DFT results

Task: estimate the DFT (r2SCAN) result for Sn on the Ti site at the (113) twin boundary in C54 TiSi2 (most stable site, one solute atom per 0.72 nm², with a the shortest axis and c the longest).
Answer: solute-to-nearest-Si distance for the Sn solute 2.72 angstrom, solute-to-nearest-Ti distance for the Sn solute 2.83 angstrom, Bader charge of the Sn solute 0.16 e and V_Voronoi of the Sn solute 18.6 Å3